Calculated properties

With rev-vdW-DF2, we obtain for the band of the O-C stretch of CH3 bonded to O (mixed with the Si-O stretch of O bonded to C and Si; 8 modes per cell) on α-cristobalite SiO2(101) at a coverage of 4.9 OCH3 nm⁻² (cell area 1.6 nm²) an average length of the stretching bonds of 1.433 Å.